Computed values

With optB88-vdW, we obtain for orthorhombic MnFeCoSn (Pmmm) an electronic density of states near the Fermi level (within about 0.2 eV) of 1.025 states/eV per atom, an average Fermi velocity of 1.785 10⁵ m/s, a spin polarization P close to the Fermi level of -45.99 % and a max. atomic spin moment ms of 2.838 μ_B.
Calculations on tetragonal Sc2AsO2 (I4/mmm) with mBEEF yield an electronic density of states near the Fermi level (within about 0.2 eV) of 0.123 states/eV per atom.
With r2SCAN+D3(BJ)-ATM, we obtain for ZrNbWPd (Immm) (-1% uniaxial strain along [010]) an electronic density of states near the Fermi level (within about 0.2 eV) of 0.712 states/eV per atom, a strain energy Es of 0.800 meV atom⁻¹ and a σ_uniaxial (tensile > 0) of -1.562 GPa.
With AM05, we obtain for hexagonal ScCu3 (P63/mmc) an electronic density of states near the Fermi level (within about 0.2 eV) of 0.559 states/eV per atom.
With DFT (PBEsol), we obtain for La3Zn2Ge (Cmmm) an electronic density of states near the Fermi level (within about 0.2 eV) of 0.803 states/eV per atom, a G_VRH of 18.67 GPa, a polycrystalline Young's modulus (Hill) of 50.46 GPa, an intraband plasma frequency ωp (isotropic average) of 3.011 eV, an orientation-averaged ρλ product of 19.03 10⁻¹⁶ Ω m² and a polycrystalline Poisson's ratio ν (Hill average) of 0.351.
Calculations on tetragonal NiAu4In (P4/mmm) (keeping the NiAu4Ag lattice) with DFT (PBEsol) yield an electronic density of states near the Fermi level (within about 0.2 eV) of 0.446 states/eV per atom.
With DFT (PBEsol), we obtain for tetragonal Ca2InGaN2 (P4mm) an electronic density of states near the Fermi level (within about 0.2 eV) of 0.140 states/eV per atom, a G_VRH of 51.02 GPa, a polycrystalline Young's modulus (Hill) of 126.4 GPa, a C11 of 135.0 GPa, a C12 of 46.85 GPa and a C13 of 43.61 GPa.
With WC, we obtain for Y3PtZn3Si2 (P-62m) an electronic density of states near the Fermi level (within about 0.2 eV) of 0.433 states/eV per atom.
Calculations on CuZn3Te4 (P-43m) (-2% biaxial strain in the (110) plane) with PBEsol+D3(BJ) yield an electronic density of states near the Fermi level (within about 0.2 eV) of 0.473 states/eV per atom.
With mBEEF, we obtain for Hf2GaC (P63/mmc) an electronic density of states near the Fermi level (within about 0.2 eV) of 0.270 states/eV per atom.
Calculations on cubic HfZrMn4 (F-43m) with rev-vdW-DF2+SOC yield an electronic density of states near the Fermi level (within about 0.2 eV) of 1.103 states/eV per atom, a max. atomic spin moment ms of 0.750 μ_B and a largest absolute orbital contribution to an atom's magnetic moment of 0.010 μ_B.
Calculations on trigonal Ta2Nb2CN (P3m1) (under biaxial strain of -2% in the (0001) plane) with optB86b-vdW yield an electronic density of states near the Fermi level (within about 0.2 eV) of 0.408 states/eV per atom, a strain energy Es of 16.30 meV atom⁻¹ and a mean in-plane stress (negative in compression) of -9.642 GPa.